Simulation summary

AuCuAg4N2Te8 in P-4, #81 by PET-MAD-S 1.6 (machine-learned potential) (remark: doubtful: the cell and its end members may not have kept one structure) -> formation energy referenced to the P-421m phases of Ag2CuNTe4 and Ag2AuNTe4 2.133 meV/atom